DFT results

HSE06 on r2SCAN geometries run on InGaZnO4 in the amorphous phase, Zn atom (bonded to 3 O and 1 H; to 4 O without the defect; 1.72 Å from the defect) at an O vacancy holding one H (charge +1; as H on metal; the missing O was bonded to 2 Ga and 2 Zn; nearest metals Zn at 1.7 Å, Ga at 1.7 Å, Ga at 2.3 Å, Zn at 2.6 Å and Zn at 3.6 Å) (remark: such values missed their lab check; a learned potential made the glass) finished: ⁶⁷Zn quadrupole coupling constant (C_Q) = 30.3 MHz